Simulation summary

monoclinic Co3Sn3As4 (No. 14) was studied in r2SCAN+rVV10, where its calculated density equals 7.93 g/cm3, its E_hull (compound itself excluded from the hull) equals 84 meV/atom, its atomization energy per atom equals 3.86 eV/atom and its N(EF) equals 0.33 per eV per atom.
rhombohedral LaYb2N3 (No. 166) was studied in r2SCAN meta-GGA, where its largest local moment equals 0.83 Bohr magnetons, its magnetization equals 0.00 T and its absolute spin polarisation at the Fermi level equals 0.00 %.
Within r2SCAN meta-GGA, a tetragonal TiMnCo4Ge2(101) slab (No. 141) is found to have an E_surf of 2.39 J m-2.
CaMnZnP2 (P21/m) was studied in r2SCAN meta-GGA, where its G equals 49 GPa and its elastic modulus equals 119 GPa.
Within r2SCAN meta-GGA, MnNi3 (P63/mmc) is found to have a net spin moment of 1.42 Bohr magnetons per atom. In the lab, MnNi3 (Cu3Au type, Pm-3m) shows a saturation moment per atom of 1.1 μB (0 K, ordered state).
monoclinic Gd3Nb4O3 (No. 11) was studied in r2SCAN meta-GGA, where its formation energy from the elements equals -1.76 eV/atom.
cubic SrCr3O4 (No. 223) was studied in r2SCAN+U, where its volume equals 12.1 Å^3/atom.
LuFe2GeC (Cmcm) was studied in r2SCAN meta-GGA, where its largest local moment equals 1.90 Bohr magnetons, its magnetization equals 0.00 T, its absolute spin polarisation at the Fermi level equals 0.00 % and its energy of the lowest non-ferromagnetic order relative to the ferromagnetic state equals -165.5 meV per magnetic atom.